Computed values

Q: What does PET-MAD-S 1.6 (machine-learned potential) give for ZrVSn (I4/mmm) (remark: without LO-TO splitting)?
A: The highest optical phonon frequency at Γ is 267 1/cm.

Task: estimate the GGA-PBEsol result for ScTiAu4Al2 (P4/mmm) (remark: without LO-TO splitting).
Answer: highest optical phonon frequency at Γ 272 1/cm

Task: estimate the GGA-PBEsol result for BiAgSeS (P3m1) (constrained to the YAgSeS lattice) (remark: without LO-TO splitting).
Answer: highest optical phonon frequency at Γ 322 1/cm

Task: estimate the MACE-MPA-0 (machine-learned potential) result for Li2NaTa3O9 (P-3m1) (remark: without LO-TO splitting).
Answer: highest optical phonon frequency at Γ 979 1/cm